DFT results

Formula & Case & Method & Remark & Overall energy of reaction per atom etched [eV] \\
\hline
fluorinated monoclinic ZrO2(-111), with 18.0 F per nm² & reaction Zr* + 4 F* + 3 SiBr4(g) → Zr vacancy + ZrFBr3(g) + 3 SiFBr3(g) at a top Zr atom (originally bonded to 6 F; already out on the surface, 6.4 Å from its lattice site), in a rebuilt form of the surface, 1.33 nm² cell & rev-vdW-DF2//r2SCAN+rVV10 & r2SCAN+rVV10 missed its lab check on which materials etch; the surface has many rebuilt forms, and lower ones may exist; the surface is metastable, as it has a lower form & 1.23 \\